1. AgNi3O2F6 (space group P-3m1): HSE06 hybrid DFT calculated bandgap 0.5 eV
2. AmOAt (space group P4/nmm): HSE06 hybrid DFT calculated bandgap 1.6 eV
3. Rb3KAs2O5 (space group Cm): r2SCAN meta-GGA calculated bandgap 3.9 eV
4. RhPO4 (space group Imma): HSE06 hybrid DFT calculated bandgap 3.1 eV
5. Ba2AlCrTe5 (space group Cmc21): HSE06 hybrid DFT calculated bandgap 0.8 eV
6. C10H14O3Se (space group P-1): HSE06 hybrid DFT calculated bandgap 4.7 eV
7. Rb2UAs2S6 (space group C2/m): HSE06 hybrid DFT calculated bandgap 1.8 eV
8. Zn4AsPI2 (space group I-4): HSE06 hybrid DFT calculated bandgap 2.6 eV